{"formula": "tetragonal CsKMgTe2", "sg": "P-4m2", "xc": "PET-OMAD-S (machine-learned potential)", "formation energy [eV atom⁻¹]": -0.72}
{"formula": "monoclinic C4Ge3Si5", "sg": "Pm", "xc": "DFT (LDA)", "remark": "doubtful: it includes the strain energy of another functional's geometry", "formation energy [eV atom⁻¹]": 0.55}
{"formula": "SnGe2Sb2S6", "sg": "R3m", "xc": "r2SCAN+rVV10", "formation energy [eV atom⁻¹]": -0.28}
{"formula": "orthorhombic GaNi5Y5", "sg": "Cmcm", "xc": "DFT-PBE", "formation energy [eV atom⁻¹]": -0.49}
{"formula": "trigonal Ga9Lu2Sc", "sg": "P-3m1", "xc": "DFT-PBEsol", "remark": "doubtful: it includes the strain energy of another functional's geometry", "formation energy [eV atom⁻¹]": -0.53}
{"formula": "orthorhombic Fe2O5P", "sg": "Imma", "xc": "DFT-PBEsol", "formation energy [eV atom⁻¹]": -1.73}
{"formula": "tetragonal AsMg2PSr", "sg": "P4mm", "xc": "PET-OMAD-S (machine-learned potential)", "formation energy [eV atom⁻¹]": -0.83}
{"formula": "fluorite TiO2", "sg": "Fm-3m", "observed": "TiO2 (phase not stated): formation enthalpy = -944 kJ/mol, or -3.261 eV/atom (298 K)", "xc": "DFT (r2SCAN)", "formation energy [eV atom⁻¹]": -3.10}
{"formula": "trigonal GeSi", "sg": "P3m1", "xc": "PET-OMat-S (machine-learned potential)", "formation energy [eV atom⁻¹]": 0.03}
{"formula": "orthorhombic CoGe2RhV2", "sg": "Pmn21", "xc": "DFT-PBEsol", "formation energy [eV atom⁻¹]": -0.39}
{"formula": "tetragonal AuO2Tl", "sg": "P4mm", "xc": "rev-vdW-DF2", "formation energy [eV atom⁻¹]": -0.25}
{"formula": "orthorhombic AlRu5Ta2Ti2", "sg": "Amm2", "xc": "DFT-PBEsol", "formation energy [eV atom⁻¹]": -0.62}
{"formula": "MgCuAl4O8", "sg": "F-43m", "xc": "DFT-PBE", "formation energy [eV atom⁻¹]": -2.63}
{"formula": "cubic Cr4MgNiO8", "sg": "F-43m", "xc": "DFT (LDA)", "remark": "doubtful: it includes the strain energy of another functional's geometry", "formation energy [eV atom⁻¹]": -2.16}
{"formula": "trigonal Ni2Si3", "sg": "P-3m1", "xc": "SevenNet-l3i5 (machine-learned potential)", "formation energy [eV atom⁻¹]": -0.33}
{"formula": "monoclinic cobalt phosphorus trisulfide", "sg": "C2/m", "xc": "DFT (LDA)", "remark": "doubtful: it includes the strain energy of another functional's geometry", "formation energy [eV atom⁻¹]": -0.37}
{"formula": "orthorhombic O13Pb4Sn2Ta2", "sg": "Imm2", "xc": "optB88-vdW", "formation energy [eV atom⁻¹]": -2.14}
{"formula": "HfSTe", "sg": "P63mc", "xc": "DFT (r2SCAN)", "remark": "doubtful: it includes the strain energy of another functional's geometry", "formation energy [eV atom⁻¹]": -1.19}
{"formula": "tetragonal Al2TaTi", "sg": "P4/mmm", "xc": "DFT-PBEsol", "formation energy [eV atom⁻¹]": -0.32}
{"formula": "Ni3Cu4", "sg": "C2/m", "xc": "DFT-PBEsol", "formation energy [eV atom⁻¹]": 0.03}
{"formula": "hexagonal AuIn2Ni3", "sg": "P-6m2", "xc": "DFT-PBEsol", "formation energy [eV atom⁻¹]": -0.12}
{"formula": "tetragonal BiNbO6Pb2", "sg": "P4/mmm", "xc": "DFT-PBE", "formation energy [eV atom⁻¹]": -1.46}
{"formula": "monoclinic NiPd2PtSi4", "sg": "Pm", "xc": "DFT-PBEsol", "remark": "doubtful: it includes the strain energy of another functional's geometry", "formation energy [eV atom⁻¹]": -0.63}
{"formula": "monoclinic AlAu3LaSi", "sg": "P2/m", "xc": "DFT (r2SCAN)", "remark": "doubtful: it includes the strain energy of another functional's geometry", "formation energy [eV atom⁻¹]": -0.58}
{"formula": "trigonal FePd2", "sg": "P-3m1", "xc": "PET-OMat-S (machine-learned potential)", "formation energy [eV atom⁻¹]": -0.07}
{"formula": "cubic K2S4ZnZr", "sg": "F-43m", "xc": "DFT (LDA)", "formation energy [eV atom⁻¹]": -1.03}
{"formula": "CoAl2", "sg": "I4/mmm", "xc": "DFT (LDA)", "formation energy [eV atom⁻¹]": -0.47}
{"formula": "Ag4Pd", "sg": "Ccce", "xc": "DFT-PBE", "formation energy [eV atom⁻¹]": 0.21}
{"formula": "CdCrO4", "sg": "I41/amd", "xc": "LAK", "remark": "doubtful: it includes the strain energy of another functional's geometry", "formation energy [eV atom⁻¹]": -1.69}
{"formula": "BiSbTe3", "sg": "C2/m", "case": "C2/m order with 67% unlike pairs", "xc": "DFT (LDA)", "remark": "doubtful: it includes the strain energy of another functional's geometry", "formation energy [eV atom⁻¹]": -0.16}
{"formula": "trigonal HfSe4Sn", "sg": "P-3m1", "xc": "MACE-MPA-0 (machine-learned potential)", "remark": "doubtful: it includes the strain energy of another functional's geometry", "formation energy [eV atom⁻¹]": -0.82}
{"formula": "orthorhombic AlGaP2Pt10", "sg": "Pmmm", "xc": "WC", "remark": "doubtful: it includes the strain energy of another functional's geometry", "formation energy [eV atom⁻¹]": -0.54}